Calculated properties

[EAM (force field)] TaW (Cmme), -1% biaxial strain in the (100) plane: volume per atom = 16.7 Å³/atom
[PBE+D3(BJ)] NbWMo2Se8 (#156): volume per atom = 20.1 Å³/atom
[PBE+D3(BJ)] In9Ga3Se6TeS5 (#157), (0001) biaxial strain, ε = -3%: volume per atom = 26.5 Å³/atom
[CHGNet 0.3.0 (machine-learned potential)] CdHgSeTe (#160), P = 2 GPa (remark: doubtful: it relaxed to a cell whose proportions differ from the given one's by over 8%): volume per atom = 31.4 Å³/atom